According to r²SCAN+U, Cr2V2O7 [P-1] has a magnetic moment per atom of 0.73 Bohr magnetons per atom.
At the r²SCAN+rVV10 level, hexagonal SnTa2WS6 [P6322] (remark: the crystal is unstable) shows a decomposition energy for release of solid S of 1.02 eV per S atom.